crystal & system & theory & remark & I$_{IR}$ per cell (E ⊥ surface) [km/mol] \\
\hline
α-cristobalite SiO2(101) with 4.9 single silanols per nm² & band of the O-H stretch of weakly hydrogen-bonded OH bonded to Si (the higher in wavenumber of 2 such; 3 modes per cell) at the reacting site after the step O-SiMe3* + [AlMe2(OiPr)]2 → O-Al2Me3(OiPr)2* + SiMe4 (earlier: SiMe3(NMe2) binds at O-H and loses NMe2 as HNMe2), 1.6 nm² cell & r²SCAN+rVV10 & not checked against measurements; the product may have lower forms & 76 \\